Crystal; Symmetry; Functional; Formation energy per atom [eV atom⁻¹]; lab value
La2CoReO6; P21/c; r2SCAN; -2.6; -
ScMgPt2; P4/mmm; r2SCAN; -1.1; -
NaSmO2; Fd-3m; HSE06; -2.7; -
Li6CoOF6; I4/mmm; r²SCAN+U; -2.9; -
BiFeO3; Pmc21; r²SCAN+U; -1.5; -
YNiAs; P63/mmc; r2SCAN; -1.2; -
orthorhombic perovskite KHgF3; -; r2SCAN; -2.2; -
CaOs2Si2; I4/mmm; r²SCAN+rVV10; -0.6; -
SrIrGa; Imma; r2SCAN; -0.4; -
CsTl4F5; I-4; HSE06; -1.9; -
FeReO5; Cmc21; r²SCAN+U; -1.6; -
SrCdSi; P63/mmc; r2SCAN; -0.4; -
RbSbF6; R-3; HSE06; -2.7; -
LiScS2; R-3m; r²SCAN+rVV10; -2.0; -
SrFeVO5; C2/c; r²SCAN+U; -2.5; -
VTcB2; Pmc21; r2SCAN; -0.7; -
Be2MnF6; I-42m; r²SCAN+U; -3.2; -
delta-V2O5; -; PBE+U; -2.3; V2O5 (orthorhombic, Pmmn): formation enthalpy = -1551 kJ/mol (298 K)
LiSiP; Cmcm; HSEsol; -0.4; -
Ba2MnTeO6; Fm-3m; HSE06; -2.2; -
Na3Fe6O10; Pna21; r²SCAN+U; -1.7; -
Ca5Pd3O12; P-62m; PBEsol; -1.8; -
CuNiF6; R-3; r2SCAN; -1.8; -
Pb2BiO6; P42/mnm; r2SCAN; -1.0; -